Calculated properties

At the r2SCAN+rVV10 level, the band of the S-H stretch of SH bonded to Ge (one mode per cell) at the reacting site before the step S-H* + HfCl4 → S-HfCl3* + HCl on (SH + H)/Ge(100)-(2×1) with one pair on every dimer and all pairs oriented alike along the row (slab model with a cell area of 1.3 nm²) (remark: not checked against measurements) shows a surface-normal component of the infrared intensity per cell of 0.0 km/mol.